Compound  Space group  Case  Functional  Remark  Result
Zn3Ag4Zr2(001) slab  #69  6.7 Å thick layer  DFT (r2SCAN)  -  DOS within ~0.2 eV of EF 0.777 states/eV per atom
Co4Ag5Cu3  P3m1  Fe substituting for Co (next to 9 Co and 3 Cu), 25% Fe  hybrid DFT (HSE06)  -  DOS within ~0.4 eV of EF 0.322 states/eV per atom; spin polarisation near the Fermi level -29.41 %; total spin moment per cell 9.286 μB; maximum local spin moment 3.355 μB
Hf3Sc2YC3N3  #8  -  DFT (PBEsol)  -  E_form -1.42 eV per atom
chalcopyrite CuBSe2  -  W(Cu) center, 1 in every 8 substituted  hybrid DFT (HSE06)  -  theoretical largest gap near EF 0.513 eV; theoretical electronic gap between occupied and empty levels 0.000 eV; total spin moment per cell 1 μB; maximum local spin moment 0.539 μB
ZnHg3Cd4S8  #6  Hg(Cd)^0 center (site 3 of 4), periodic cell with 32 atoms  PBE0  -  theoretical largest gap near EF 1.921 eV; theoretical electronic gap between occupied and empty levels 1.921 eV
SnZnMnSe4  #74  -  DFT (r2SCAN)  -  a-axis lattice constant 7.661 Å; cell parameter along the b axis 7.824 Å; unit-cell edge length c 11.10 Å
TiIr2Ga  I4/mmm  -  PET-MAD-S 1.6 (machine-learned potential)  without LO-TO splitting  highest phonon wavenumber at q = 0 (without LO–TO splitting) 265 cm-1
TaHf2S4Se2  #164  Sb(S) center (site 2 of 2), 1 in every 16 substituted  PET-OMat-S (machine-learned potential)  doubtful: it includes the strain energy of another functional's geometry  substitution energy E_sub 3.05 eV